Relaxed structures from a DFT study of Te on Si's site at the 90° Shockley partial in Si (Fd-3m)

They can include metastable forms and reference structures, such as a clean host or a free molecule. Learned potentials proposed many of the starting structures, and made any amorphous part.

The defect in the dipole's cell (Si575Te, charge -1, net moment 1 μB), relaxed in r2SCAN:
576
Lattice="18.8433 -18.9121 -0.0004 21.0148 18.9121 -0.0003 0 0 15.3992" pbc="T T T"
Si 16.462 -12.988 0.041
Si 23.086 -12.987 0.045
Si 18.675 -12.2 0.037
Si 25.258 -12.151 0.04
Si 11.931 -9.85 0.03
Si 18.638 -9.841 -0.001
Si 14.167 -9.049 -0.002
Si 9.706 -5.786 0.047
Si 30.727 5.796 0.037
Si 32.955 6.665 0.043
Si 26.257 9.066 0.002
Si 21.788 9.853 0
Si 28.497 9.861 0.031
Si 15.173 12.165 0.023
Si 21.756 12.213 0.034
Si 17.347 12.999 0.03
Si 23.971 13.002 0.045
Si 21.011 -16.149 0.095
Si 16.565 -15.347 0.076
Si 7.477 -6.653 0.05
Si 9.696 -3.371 0.068
Si 31.848 -2.941 0.064
Si 5.07 -2.746 0.104
Si 37.987 -0.389 0.147
Si 35.373 2.758 0.081
Si 8.649 2.901 0.13
Si 30.74 3.382 0.05
Si 4.343 3.571 0.099
Si 17.255 15.35 0.075
Si 23.874 15.361 0.085
Si 19.43 16.161 0.082
Si 2.489 0.405 0.179
Si 35.748 0.407 0.184
Si 31.539 -0.647 0.346
Si 4.743 -0.39 0.254
Si 9.091 0.622 0.533
Si 29.413 -0.603 1.434
Si 11.358 0.63 1.429
Si 15.738 -0.399 1.698
Si 24.618 0.405 1.731
Si 13.146 -3.475 1.827
Si 19.883 -3.549 1.839
Si 26.47 -3.534 1.823
Si 28.701 -2.834 1.789
Si 15.443 -2.744 1.826
Si 22.114 -2.742 1.833
Si 22.369 -0.391 1.78
Si 17.995 0.393 1.766
Si 18.288 2.741 1.825
Si 11.778 2.912 1.787
Si 27.267 3.517 1.822
Si 13.993 3.596 1.808
Si 20.522 3.55 1.841
Si 14.055 5.935 1.846
Si 15.291 -9.843 1.927
Si 21.949 -9.837 1.922
Si 28.521 -9.789 1.871
Si 17.52 -9.059 1.918
Si 24.147 -9.023 1.913
Si 30.737 -6.777 1.863
Si 17.549 -6.698 1.88
Si 24.171 -6.675 1.879
Si 13.082 -5.855 1.88
Si 19.779 -5.907 1.874
Si 26.38 -5.885 1.862
Si 24.974 2.748 1.86
Si 20.634 5.909 1.875
Si 27.341 5.89 1.888
Si 16.263 6.702 1.869
Si 22.866 6.704 1.886
Si 9.687 6.805 1.865
Si 16.284 9.046 1.905
Si 22.901 9.067 1.92
Si 11.905 9.818 1.868
Si 18.48 9.853 1.916
Si 25.132 9.854 1.932
Si 17.7 -16.141 2.011
Si 19.896 -15.347 2.012
Si 13.096 -13.023 1.97
Si 19.79 -12.991 1.968
Si 15.32 -12.213 1.96
Si 21.987 -12.193 1.964
Si 10.816 -9.023 1.956
Si 10.827 -6.62 1.959
Si 32.924 -5.985 1.957
Si 6.321 -5.884 1.98
Si 32.876 -3.659 2.014
Si 6.248 -3.511 2.017
Si 35.005 -2.757 2.006
Si 8.468 -2.647 2.029
Si 31.972 2.637 1.985
Si 5.441 2.771 2.035
Si 34.186 3.515 1.995
Si 7.569 3.665 2.042
Si 7.509 5.997 1.971
Si 29.604 6.636 1.95
Si 29.614 9.038 1.956
Si 18.444 12.207 1.953
Si 25.108 12.223 1.965
Si 20.641 13.004 1.964
Si 20.54 15.36 2.004
Si 22.736 16.154 2.016
Si 1.421 -0.397 2.098
Si 34.708 -0.4 2.129
Si 39.031 0.411 2.084
Si 5.809 0.424 2.205
Si 32.448 0.307 2.251
Si 8.088 -0.309 2.392
Si 12.374 -0.305 3.424
Te 27.775 0.347 3.473
Si 14.665 0.404 3.598
Si 29.647 -3.738 3.737
Si 12.024 -2.647 3.743
Si 19.061 -0.405 3.701
Si 21.303 0.412 3.714
Si 15.001 2.747 3.724
Si 10.776 3.761 3.738
Si 18.628 -9.852 3.849
Si 25.223 -9.819 3.843
Si 20.84 -9.062 3.842
Si 14.168 -9.048 3.848
Si 27.419 -9.041 3.798
Si 14.194 -6.67 3.81
Si 20.858 -6.71 3.806
Si 27.42 -6.72 3.785
Si 29.638 -6.043 3.779
Si 16.444 -5.906 3.8
Si 23.066 -5.916 3.8
Si 23.142 -3.572 3.767
Si 16.543 -3.545 3.757
Si 18.798 -2.756 3.76
Si 25.36 -2.816 3.756
Si 25.328 -0.487 3.759
Si 21.603 2.759 3.766
Si 28.411 2.902 3.801
Si 17.223 3.536 3.753
Si 23.858 3.558 3.774
Si 17.328 5.893 3.79
Si 23.972 5.918 3.809
Si 10.782 6.067 3.777
Si 13.001 6.742 3.775
Si 19.542 6.699 3.803
Si 26.222 6.69 3.819
Si 13.003 9.063 3.793
Si 19.574 9.057 3.837
Si 15.202 9.833 3.835
Si 21.789 9.853 3.849
Si 21.01 -16.151 3.946
Si 16.555 -15.353 3.928
Si 16.454 -12.995 3.891
Si 23.084 -12.989 3.895
Si 18.667 -12.208 3.887
Si 25.256 -12.153 3.889
Si 11.932 -9.846 3.879
Si 7.478 -6.654 3.9
Si 9.706 -5.787 3.896
Si 9.698 -3.371 3.918
Si 31.768 -2.861 3.924
Si 35.361 2.752 3.935
Si 30.778 3.393 3.899
Si 4.342 3.57 3.95
Si 30.728 5.81 3.886
Si 32.958 6.67 3.89
Si 26.257 9.067 3.853
Si 28.497 9.86 3.881
Si 15.171 12.166 3.877
Si 21.756 12.213 3.884
Si 17.345 13.001 3.883
Si 23.971 13.002 3.895
Si 17.249 15.354 3.926
Si 23.874 15.361 3.935
Si 19.425 16.161 3.936
Si 5.071 -2.746 3.955
Si 37.966 -0.391 4.017
Si 2.487 0.404 4.033
Si 8.65 2.901 3.98
Si 31.267 -0.568 4.138
Si 4.743 -0.39 4.106
Si 35.717 0.4 4.062
Si 9.094 0.622 4.382
Si 11.362 0.629 5.278
Si 29.096 -0.598 5.448
Si 28.617 -2.895 5.635
Si 15.736 -0.4 5.55
Si 17.991 0.391 5.622
Si 11.779 2.912 5.637
Si 28.52 -9.791 5.719
Si 30.736 -6.783 5.709
Si 17.545 -6.701 5.731
Si 24.149 -6.697 5.73
Si 13.082 -5.856 5.73
Si 19.774 -5.91 5.727
Si 26.355 -5.928 5.71
Si 19.874 -3.553 5.694
Si 26.406 -3.591 5.693
Si 13.146 -3.476 5.677
Si 15.442 -2.745 5.676
Si 22.101 -2.744 5.694
Si 22.297 -0.388 5.674
Si 24.504 0.442 5.703
Si 18.286 2.738 5.676
Si 24.944 2.769 5.702
Si 20.519 3.55 5.694
Si 27.237 3.537 5.743
Si 13.995 3.595 5.657
Si 14.056 5.934 5.696
Si 20.634 5.908 5.725
Si 16.264 6.7 5.719
Si 22.865 6.705 5.738
Si 9.688 6.804 5.713
Si 11.905 9.813 5.716
Si 13.087 -13.025 5.822
Si 19.785 -12.996 5.819
Si 15.314 -12.216 5.811
Si 21.982 -12.2 5.814
Si 15.287 -9.846 5.778
Si 21.94 -9.847 5.773
Si 17.517 -9.062 5.769
Si 10.815 -9.024 5.806
Si 24.136 -9.039 5.765
Si 10.827 -6.621 5.809
Si 32.911 -5.964 5.795
Si 6.322 -5.884 5.83
Si 32.847 -3.627 5.845
Si 34.178 3.513 5.848
Si 27.327 5.903 5.754
Si 7.509 5.997 5.82
Si 29.598 6.632 5.806
Si 16.284 9.044 5.754
Si 29.613 9.035 5.806
Si 22.902 9.067 5.77
Si 18.48 9.853 5.766
Si 25.132 9.854 5.783
Si 18.443 12.208 5.802
Si 25.109 12.223 5.815
Si 20.641 13.003 5.814
Si 17.696 -16.145 5.861
Si 19.893 -15.351 5.862
Si 6.25 -3.512 5.866
Si 34.986 -2.756 5.854
Si 8.47 -2.647 5.878
Si 39.026 0.408 5.94
Si 31.957 2.643 5.861
Si 5.442 2.771 5.885
Si 7.57 3.665 5.892
Si 20.538 15.359 5.855
Si 22.736 16.153 5.867
Si 1.419 -0.398 5.952
Si 34.597 -0.412 5.978
Si 32.284 0.279 6.07
Si 5.813 0.424 6.053
Si 8.091 -0.309 6.24
Si 12.374 -0.305 7.275
Si 27.939 0.338 7.328
Si 25.674 -0.394 7.524
Si 14.666 0.403 7.452
Si 27.419 -9.048 7.649
Si 27.417 -6.729 7.636
Si 29.636 -6.05 7.621
Si 29.636 -3.744 7.582
Si 16.538 -3.548 7.61
Si 23.174 -3.537 7.619
Si 18.792 -2.758 7.617
Si 25.389 -2.741 7.604
Si 12.024 -2.647 7.594
Si 19.034 -0.407 7.571
Si 21.264 0.414 7.601
Si 15 2.747 7.575
Si 28.38 2.666 7.622
Si 21.596 2.76 7.622
Si 17.223 3.534 7.603
Si 23.854 3.562 7.636
Si 10.777 3.761 7.587
Si 17.329 5.89 7.638
Si 10.782 6.067 7.626
Si 13.001 6.742 7.625
Si 13.002 9.063 7.642
Si 16.453 -12.994 7.741
Si 23.084 -12.991 7.745
Si 18.668 -12.206 7.737
Si 25.256 -12.156 7.74
Si 11.926 -9.854 7.729
Si 18.632 -9.847 7.699
Si 25.222 -9.823 7.693
Si 14.163 -9.053 7.699
Si 20.845 -9.053 7.693
Si 7.478 -6.654 7.749
Si 14.19 -6.673 7.661
Si 20.87 -6.696 7.656
Si 16.441 -5.909 7.652
Si 23.082 -5.891 7.65
Si 9.707 -5.787 7.746
Si 30.715 5.791 7.74
Si 23.967 5.921 7.664
Si 19.543 6.697 7.654
Si 26.216 6.7 7.683
Si 32.945 6.659 7.742
Si 19.575 9.056 7.686
Si 26.255 9.074 7.71
Si 15.199 9.84 7.678
Si 21.789 9.851 7.7
Si 28.497 9.861 7.732
Si 15.165 12.176 7.714
Si 21.758 12.211 7.733
Si 17.341 13.003 7.729
Si 23.973 13.001 7.745
Si 21.011 -16.151 7.795
Si 16.553 -15.353 7.778
Si 9.698 -3.371 7.768
Si 31.765 -2.88 7.789
Si 5.073 -2.747 7.803
Si 35.355 2.752 7.784
Si 8.65 2.901 7.829
Si 30.721 3.373 7.75
Si 4.343 3.569 7.799
Si 17.241 15.356 7.772
Si 23.877 15.36 7.783
Si 19.419 16.161 7.783
Si 37.933 -0.394 7.857
Si 2.496 0.405 7.879
Si 35.663 0.393 7.895
Si 4.749 -0.39 7.954
Si 31.287 -0.598 8.114
Si 9.094 0.623 8.231
Si 29.039 -0.603 9.137
Si 11.36 0.63 9.128
Si 15.729 -0.399 9.41
Si 26.422 -3.579 9.526
Si 13.144 -3.477 9.528
Si 19.885 -3.546 9.544
Si 28.638 -2.89 9.485
Si 15.44 -2.745 9.53
Si 22.117 -2.736 9.543
Si 22.38 -0.385 9.497
Si 17.982 0.394 9.489
Si 24.632 0.413 9.471
Si 18.283 2.741 9.53
Si 24.963 2.755 9.549
Si 11.778 2.912 9.487
Si 13.994 3.596 9.508
Si 20.518 3.551 9.55
Si 14.055 5.934 9.545
Si 15.289 -9.843 9.628
Si 21.944 -9.843 9.622
Si 28.52 -9.793 9.571
Si 17.52 -9.059 9.619
Si 24.139 -9.034 9.614
Si 30.733 -6.78 9.558
Si 17.55 -6.697 9.581
Si 24.157 -6.69 9.578
Si 32.915 -5.979 9.646
Si 13.08 -5.857 9.581
Si 19.781 -5.904 9.578
Si 26.362 -5.918 9.556
Si 27.262 3.492 9.553
Si 20.632 5.91 9.578
Si 27.335 5.871 9.593
Si 16.263 6.699 9.564
Si 22.863 6.705 9.593
Si 9.688 6.802 9.564
Si 16.285 9.042 9.595
Si 22.9 9.067 9.623
Si 11.903 9.814 9.565
Si 18.481 9.852 9.613
Si 25.13 9.856 9.638
Si 18.445 12.206 9.647
Si 17.698 -16.143 9.708
Si 19.895 -15.349 9.71
Si 13.088 -13.021 9.671
Si 19.787 -12.994 9.667
Si 15.315 -12.213 9.661
Si 21.984 -12.197 9.663
Si 10.813 -9.026 9.656
Si 10.825 -6.623 9.66
Si 6.321 -5.885 9.68
Si 32.853 -3.647 9.702
Si 6.25 -3.512 9.716
Si 34.987 -2.76 9.707
Si 8.469 -2.647 9.728
Si 31.953 2.653 9.705
Si 5.443 2.771 9.734
Si 34.177 3.518 9.698
Si 7.57 3.665 9.742
Si 7.509 5.996 9.671
Si 29.596 6.628 9.656
Si 29.61 9.033 9.657
Si 25.108 12.225 9.667
Si 20.643 13.002 9.661
Si 20.542 15.358 9.698
Si 22.738 16.153 9.712
Si 1.419 -0.398 9.788
Si 39.027 0.41 9.767
Si 34.61 -0.413 9.851
Si 5.815 0.424 9.903
Si 32.314 0.304 9.996
Si 8.092 -0.309 10.09
Si 12.366 -0.304 11.127
Si 28.049 0.314 11.164
Si 14.654 0.405 11.304
Si 29.647 -3.735 11.436
Si 25.421 -2.732 11.448
Si 12.021 -2.647 11.444
Si 19.076 -0.403 11.414
Si 25.751 -0.388 11.351
Si 21.332 0.408 11.433
Si 14.997 2.748 11.427
Si 10.775 3.761 11.438
Si 18.637 -9.842 11.549
Si 25.225 -9.819 11.543
Si 14.166 -9.05 11.549
Si 20.851 -9.047 11.542
Si 27.421 -9.041 11.498
Si 14.194 -6.67 11.511
Si 20.88 -6.689 11.506
Si 27.422 -6.72 11.484
Si 29.641 -6.042 11.474
Si 16.446 -5.905 11.502
Si 23.093 -5.882 11.5
Si 16.545 -3.543 11.46
Si 23.197 -3.526 11.466
Si 18.804 -2.753 11.466
Si 28.397 2.658 11.461
Si 21.61 2.759 11.47
Si 17.22 3.539 11.455
Si 23.869 3.55 11.481
Si 17.325 5.896 11.489
Si 23.973 5.912 11.513
Si 10.781 6.067 11.478
Si 13 6.742 11.474
Si 19.54 6.7 11.505
Si 26.227 6.68 11.524
Si 13.002 9.063 11.491
Si 19.573 9.058 11.536
Si 15.205 9.824 11.523
Si 21.012 -16.15 11.643
Si 16.56 -15.348 11.626
Si 16.459 -12.989 11.59
Si 23.085 -12.989 11.594
Si 18.673 -12.201 11.586
Si 25.257 -12.153 11.589
Si 11.929 -9.85 11.579
Si 7.476 -6.655 11.6
Si 9.705 -5.788 11.596
Si 9.695 -3.372 11.618
Si 31.786 -2.893 11.646
Si 35.365 2.758 11.631
Si 30.731 3.381 11.602
Si 4.344 3.571 11.648
Si 30.72 5.796 11.59
Si 32.95 6.664 11.593
Si 26.257 9.06 11.556
Si 21.788 9.852 11.551
Si 28.496 9.858 11.581
Si 15.178 12.154 11.556
Si 21.756 12.212 11.583
Si 17.348 12.997 11.576
Si 23.97 13.003 11.595
Si 17.256 15.35 11.616
Si 23.875 15.362 11.633
Si 19.431 16.16 11.627
Si 5.071 -2.746 11.652
Si 37.972 -0.392 11.695
Si 2.492 0.405 11.721
Si 35.723 0.405 11.731
Si 8.649 2.901 11.68
Si 4.746 -0.39 11.799
Si 31.341 -0.612 12.012
Si 9.09 0.623 12.084
Si 29.091 -0.594 13.027
Si 11.355 0.63 12.981
Si 15.733 -0.398 13.25
Si 28.663 -2.88 13.347
Si 22.432 -0.385 13.348
Si 17.991 0.394 13.32
Si 24.71 0.404 13.324
Si 11.777 2.912 13.338
Si 28.52 -9.788 13.422
Si 30.739 -6.78 13.408
Si 17.556 -6.692 13.431
Si 24.165 -6.683 13.428
Si 13.081 -5.856 13.43
Si 19.788 -5.9 13.427
Si 26.372 -5.909 13.408
Si 26.443 -3.568 13.378
Si 13.144 -3.476 13.377
Si 19.897 -3.542 13.393
Si 15.441 -2.744 13.376
Si 22.133 -2.732 13.39
Si 18.287 2.742 13.377
Si 24.983 2.752 13.398
Si 27.281 3.482 13.402
Si 13.992 3.598 13.358
Si 20.524 3.55 13.396
Si 14.054 5.937 13.396
Si 20.633 5.909 13.426
Si 27.344 5.863 13.442
Si 16.261 6.703 13.418
Si 22.867 6.7 13.44
Si 9.687 6.806 13.415
Si 11.905 9.815 13.415
Si 13.098 -13.014 13.52
Si 19.79 -12.991 13.517
Si 15.323 -12.208 13.51
Si 21.987 -12.194 13.513
Si 15.294 -9.838 13.477
Si 21.948 -9.839 13.472
Si 17.525 -9.054 13.469
Si 10.814 -9.026 13.506
Si 24.143 -9.028 13.464
Si 10.826 -6.622 13.509
Si 32.932 -6.009 13.485
Si 6.32 -5.884 13.53
Si 32.897 -3.689 13.53
Si 35.012 -2.765 13.548
Si 34.192 3.528 13.548
Si 7.509 5.997 13.521
Si 29.6 6.631 13.506
Si 16.283 9.046 13.452
Si 29.611 9.034 13.506
Si 22.901 9.064 13.472
Si 18.48 9.853 13.465
Si 25.131 9.853 13.482
Si 18.444 12.207 13.5
Si 25.107 12.223 13.515
Si 20.642 13.003 13.512
Si 20.541 15.359 13.55
Si 17.703 -16.141 13.557
Si 19.898 -15.347 13.559
Si 6.247 -3.512 13.566
Si 8.467 -2.647 13.579
Si 1.429 -0.396 13.638
Si 39.043 0.413 13.617
Si 31.975 2.663 13.552
Si 5.441 2.771 13.584
Si 7.569 3.665 13.592
Si 22.737 16.154 13.563
Si 34.692 -0.409 13.675
Si 32.441 0.331 13.804
Si 5.808 0.424 13.753
Si 8.086 -0.309 13.941
Si 12.371 -0.304 14.974
Si 28.142 0.297 15.085
Si 14.662 0.405 15.149
Si 19.066 -0.405 15.247
Si 25.812 -0.395 15.235
Si 27.429 -6.709 15.338
Si 29.651 -6.034 15.325
Si 16.445 -5.905 15.349
Si 23.096 -5.88 15.35
Si 29.68 -3.725 15.288
Si 16.543 -3.544 15.307
Si 23.202 -3.525 15.318
Si 18.8 -2.755 15.309
Si 25.427 -2.729 15.298
Si 12.023 -2.646 15.293
Si 21.314 0.408 15.254
Si 14.999 2.748 15.274
Si 28.417 2.655 15.316
Si 21.613 2.756 15.317
Si 17.222 3.538 15.303
Si 23.877 3.544 15.327
Si 10.775 3.762 15.288
Si 17.327 5.895 15.339
Si 10.781 6.068 15.327
Si 13 6.745 15.326
Si 13.002 9.066 15.343
Si 25.228 -9.816 15.393
Si 20.852 -9.046 15.392
Si 27.423 -9.033 15.351
Si 14.193 -6.67 15.359
Si 20.882 -6.688 15.356
Si 23.976 5.909 15.361
Si 19.542 6.699 15.353
Si 26.226 6.688 15.363
Si 19.573 9.058 15.386
Si 15.203 9.833 15.382
